IrGa₂ (C2/m, #12) by r2SCAN → crystallographic density Dx 11.88 g/cc, mean NN distance 2.537 Å, unit-cell edge length a 9.122 Å, lattice parameter b 3.044 Å, unit cell dimension c 7.324 Å, β angle of the conventional unit cell 114.3 deg
Ru5Ge (Cmmm) by PBEsol → crystallographic density Dx 11.79 g/cc, mean NN distance 2.595 Å, unit-cell edge length a 3.755 Å, lattice parameter b 11.52 Å, unit cell dimension c 3.767 Å, avg. NN distance at the Ru site (12 neighbors) 2.672 Å
Hf₂Ir₃Ni₄ (C2/m, #12) by PBEsol → crystallographic density Dx 15.12 g/cc, mean NN distance 2.508 Å, unit-cell edge length a 5.008 Å, lattice parameter b 8.667 Å, unit cell dimension c 6.190 Å, β angle of the conventional unit cell 107.2 deg
W₂Ru₅Co (Amm2, #38) by r2SCAN → crystallographic density Dx 14.19 g/cc, mean NN distance 2.646 Å, unit-cell edge length a 4.290 Å, lattice parameter b 5.423 Å, unit cell dimension c 9.376 Å, avg. NN distance at the Co site (12 neighbors) 2.669 Å
Mn₂B₃ (P6₃/mmc, #194) by r2SCAN → crystallographic density Dx 5.978 g/cc, mean NN distance 1.939 Å, unit-cell edge length a 2.713 Å, unit cell dimension c 12.40 Å, avg. NN distance at the Mn site (7 neighbors) 2.080 Å
HgCd4S2Te3 (R3m) by r2SCAN → crystallographic density Dx 5.841 g/cc, mean NN distance 2.666 Å, unit-cell edge length a 4.450 Å, unit cell dimension c 54.57 Å, avg. NN distance at the Cd site (4 neighbors) 2.714 Å
MgNbFeAl (F4̄3m, #216) by PBEsol → crystallographic density Dx 5.819 g/cc, mean NN distance 2.647 Å, unit-cell edge length a 6.112 Å, avg. NN distance at the Fe site (8 neighbors) 2.647 Å
Ag2InSbSe4 (Cccm) by r2SCAN → crystallographic density Dx 6.890 g/cc, mean NN distance 2.805 Å, unit-cell edge length a 8.020 Å, lattice parameter b 11.44 Å, unit cell dimension c 8.071 Å